{"compound": "skippenite (Bi₂Se₂Te)", "system": "two-dimensional crystal, 3 layers", "method": "PBE+D3(BJ)", "electron affinity [eV]": 4.80}